DFT results

compound	symmetry	system	method	remark	result
monoclinic hafnium dioxide	#14	complex formed by a N-on-O substitution and a Si-on-Hf substitution, +2 charge state, spin-1/2, at the O site with 3 Hf neighbors at an average distance of 2.08 Å, near-C1 symmetry	PBEsol on HSE06 geometries	-	total spin-up minus spin-down population of the Hf atoms 0.01 electrons; total spin-up minus spin-down population of the N atoms 0.67 electrons; total spin-up minus spin-down population of the O atoms 0.31 electrons; total spin-up minus spin-down population of the Si atoms 0.00 electrons
HfZrO4	Pc	interstitial N, polar orthorhombic phase, Hf and Zr in alternate (001) planes, charge 0, spin 1/2, about C1 symmetry	PBEsol on HSE06 geometries	-	total spin-up minus spin-down population of the Hf atoms 0.02 electrons; total spin-up minus spin-down population of the N atoms 0.62 electrons; total spin-up minus spin-down population of the O atoms 0.35 electrons; total spin-up minus spin-down population of the Zr atoms 0.01 electrons
HfSiO4	I41/amd	vacancy of O, charge -3, spin 1/2, about Cs symmetry	r²SCAN on HSE06 geometries	the state is in doubt	total spin-up minus spin-down population of the Hf atoms 0.48 electrons; total spin-up minus spin-down population of the O atoms 0.28 electrons; total spin-up minus spin-down population of the Si atoms 0.23 electrons
alpha-quartz silicon dioxide	#154	complex formed by a Hf-on-Si substitution and a vacant O site, +1 charge state, S = 1/2, symmetry close to C1	PBEsol on HSE06 geometries	this charge is never the stable one	total spin-up minus spin-down population of the Hf atoms 0.28 electrons; total spin-up minus spin-down population of the O atoms 0.30 electrons; total spin-up minus spin-down population of the Si atoms 0.42 electrons